Simulation summary

When NbSi4Ti (P21/m, monoclinic) is calculated with PBEsol, the ΔH_f is -0.59 eV per atom.
When InS3Sc (Cm, monoclinic) is calculated with PET-OMat-S (machine-learned potential), the ΔH_f is -1.17 eV per atom.
When CCoIr3 (P4/mmm, tetragonal) is calculated with PBE, the ΔH_f is 0.48 eV per atom.
We ran PBE on Na2ZrMoO6 (R3) and found that its ΔH_f is -2.41 eV per atom.